Computed values

r2SCAN+rVV10 run on vacancy-ordered double perovskite Cs2SnBr6 finished: volume per atom = 35 A^3/atom
r²SCAN run on thorium tungsten oxide (ThW2O8) (I-4) finished: DOS effective mass of electrons m_de = 2.04 m_0, electron effective mass in the lightest direction = 2.30 m_0, heaviest principal electron mass = 2.31 m_0, vertical energy gap from the conduction band edge to the next band up = 0.41 eV, density of states effective mass of holes m_dh = 9.72 m_0, smallest principal effective mass of holes = 4.48 m_0